Simulation summary

r2SCAN gives an In atom (bonded to 5 O; 1.96 Å from the defect) at an O vacancy (charge +2; the missing O was bonded to 2 In and 2 Zn; nearest metals In at 2.0 Å, Zn at 2.5 Å, In at 2.6 Å, Zn at 3.1 Å and Zn at 3.3 Å) in InGaZnO4 in a low-density amorphous state at 5.53 g/cm³ (remark: not checked against measurements; a learned potential made the glass; includes a lasting rearrangement of the glass; without the cell's charged background, about 0.2 eV higher per unit of positive charge; with the core hole its sign may differ) an initial-state In 1s binding-energy shift (relative to its element's mean in the defect-free film) of 0.61 eV and an initial-state In 1s binding-energy shift (relative to the same atom without the defect) of 0.26 eV.